{"compound": "InPSe₂S₂", "space_group": "C2, No. 5", "method": "r²SCAN+rVV10", "electron density-of-states effective mass [m₀]": 0.90, "effective density of states in the conduction band at 300 K [per cm³]": 2.1e+19, "splitting between the lowest and second-lowest conduction bands [eV]": 0.65, "hole mass [m₀]": 0.80, "hole DOS effective mass [m₀]": 0.75, "valence band effective density of states Nv at 300 K [per cm³]": 1.6e+19}
{"compound": "UHgCaBr₆", "space_group": "P3̄1c, No. 163", "method": "r²SCAN+rVV10", "magnitude of the U spin magnetic moment with spin-orbit coupling [μB]": 1.79, "total spin magnetic moment with spin-orbit coupling [μB per formula unit]": 1.87}
{"compound": "Rb4Np3ZrS8", "space_group": "R-3m", "method": "r²SCAN+rVV10", "cell volume per atom [A^3/atom]": 27.2}
{"compound": "AgPt₂La₂", "space_group": "P4/mbm, No. 127", "method": "DFT (r2SCAN)", "CIELAB lightness L*": 71, "colour parameter a*": 6, "color parameter b*": -3, "C* value in CIELAB color space": 7}
{"compound": "ScY₂Tl₃Te₆", "space_group": "C2/m, No. 12", "method": "r²SCAN+rVV10", "energy separation ΔE to the next valence band [eV]": 0.92}
{"compound": "CaTcO4Br", "space_group": "C2/m", "method": "hybrid DFT (HSE06)", "computed direct band gap [eV]": 2.83, "computed Eg (with SOC) [eV]": 2.67}
{"compound": "Sr2In2O5", "space_group": "C2/m", "method": "DFT (r2SCAN)", "absolute value of eQV_zz/h at the indium nucleus [MHz]": 136, "In NQR frequency ν_NQR (highest line) [MHz]": 22.7}
{"compound": "Na2MnGeBr6", "space_group": "R3", "method": "r²SCAN+U+rVV10", "effective mass of electrons [m₀]": 1.40}
{"compound": "Zr₂BaLiF₁₁", "space_group": "I4/m, No. 87", "method": "DFT (r2SCAN)", "⟨V_Bader⟩(Li) [Å3]": 3.3, "⟨V_Bader⟩(Ba) [Å3]": 23.7, "⟨V_Bader⟩(Zr) [Å3]": 9.2, "⟨V_Bader⟩(F) [Å3]": 13.0}
{"compound": "Co₂HgS₄", "space_group": "Fd3̄m, No. 227", "method": "DFT (r2SCAN)", "E_hull [meV per atom]": 21, "cohesive energy Ec [eV atom⁻¹]": 3.52, "calculated density [g/cm³]": 6.20, "E_form (SOC) [eV atom⁻¹]": -0.428}
{"compound": "Y4SnGe2", "space_group": "I-42d", "method": "DFT (r2SCAN)", "ratio of absorption cross-section to particle volume for a small sphere suspended in water at wavelengths of 400 to 700 nm [μm²/μm³]": 16, "ratio of absorption cross-section to particle volume for a small sphere suspended in water at wavelengths of 700 to 1350 nm [μm²/μm³]": 4.9}
{"compound": "ZnPd₃Sr₆", "space_group": "P2₁/m, No. 11", "method": "DFT (r2SCAN)", "mean Bader charge on strontium atoms [e]": 1.14, "mean Bader charge on palladium atoms [e]": -1.86, "mean Bader charge on zinc atoms [e]": -1.28}
{"compound": "CoZr₃Hf₃As₂", "space_group": "P6̄2m, No. 189", "method": "DFT (r2SCAN)", "unscreened Drude plasma energy [eV]": 3.35, "minimum unscreened ħω_p over polarizations [eV]": 1.97, "energy of the lowest plasmon mode [eV]": 18.63, "−ε′/ε″ (633 nm)": 0.01, "solar-weighted absorptance of an optically thick sample [%]": 45, "luminous transmittance of a 10 nm thick film [%]": 23}
{"compound": "In₃O₄F", "space_group": "Cc, No. 9", "method": "DFT (r2SCAN)", "⟨V_Bader⟩(In) [Å3]": 12.1, "⟨V_Bader⟩(O) [Å3]": 14.3, "⟨V_Bader⟩(F) [Å3]": 14.1}
{"compound": "CaCrC₂O₆", "space_group": "P1̄, No. 2", "method": "r²SCAN+U", "elastic stiffness C11 [GPa]": 214, "elastic stiffness C12 [GPa]": 77.4, "elastic stiffness C13 [GPa]": 66.4, "elastic stiffness C22 [GPa]": 126, "elastic stiffness C23 [GPa]": 56.3, "elastic stiffness C33 [GPa]": 95.3}
{"compound": "Zr₂Se₂S", "space_group": "C2/c, No. 15", "method": "DFT (r2SCAN)", "interband part of Im ε(ω) at a photon energy of 3 eV": 8.1, "interband part of Im ε(ω) at a photon energy of 5 eV": 7.0}
{"compound": "PtIrYSi₂", "space_group": "P4/nmm, No. 129", "method": "DFT (r2SCAN)", "bulk resistivity times mean free path along the axis where the product is largest [×10⁻¹⁶ Ω m²]": 59.3}
{"compound": "Pt₂Ni₇Ca₃", "space_group": "R3̄m, No. 166", "method": "DFT (r2SCAN)", "density of states at the Fermi level with spin-orbit coupling [per eV per atom]": 0.63, "cohesion energy calculated with SO coupling [eV atom⁻¹]": 4.30}
{"compound": "Hf5Sn4", "space_group": "P63/mcm", "method": "DFT (r2SCAN)", "unscreened Drude plasma energy [eV]": 3.12, "minimum unscreened ħω_p over polarizations [eV]": 2.53, "solar-weighted absorptance of an optically thick sample [%]": 47, "luminous transmittance of a 10 nm thick film [%]": 25, "mean imaginary part of the interband dielectric function from 800 to 2500 nm": 27}
{"compound": "ZnAu₃Mg₅", "space_group": "P6₃/mcm, No. 193", "method": "DFT (r2SCAN)", "CIELAB lightness L*": 93, "colour parameter a*": -2, "color parameter b*": 3, "C* value in CIELAB color space": 3}
{"compound": "In₃PtCa₃Ge₂", "space_group": "P6̄2m, No. 189", "method": "DFT (r2SCAN)", "modulus of elasticity in shear [GPa]": 44.8, "E [GPa]": 110, "lateral contraction ratio ν": 0.23, "calculated density [g/cm³]": 6.49, "bulk modulus of elasticity [GPa]": 66.5, "A^U": 0.22}
{"compound": "Pd₂LaSb₂", "space_group": "I4/mmm, No. 139", "system": "Mössbauer hyperfine parameters of 121Sb", "method": "DFT (r2SCAN)", "isomer shift (IS) at the Sb site relative to InSb [mm/s]": 1.29, "Sb quadrupole interaction eQV_zz [mm/s]": -9.25, "electric field gradient Vzz at Sb [×10²¹ V/m²]": 21.1, "η of the EFG at Sb": 0.00}
{"compound": "Zr₆C₄Sb", "space_group": "Cmcm, No. 63", "method": "DFT (r2SCAN)", "unscreened Drude plasma energy [eV]": 2.55, "minimum unscreened ħω_p over polarizations [eV]": 1.68, "energy of the lowest plasmon mode [eV]": 19.00, "solar-weighted absorptance of an optically thick sample [%]": 51, "luminous transmittance of a 10 nm thick film [%]": 29, "width of the hyperbolic frequency range [eV]": 0.00}
{"compound": "Bi₃Sr₅F", "space_group": "I4/mcm, No. 140", "method": "r²SCAN+rVV10 shifted to the HSE06 gap", "ordinary index no at 589 nm (E ⊥ c)": 3.94, "refractive index along the c axis at 589 nm": 3.75}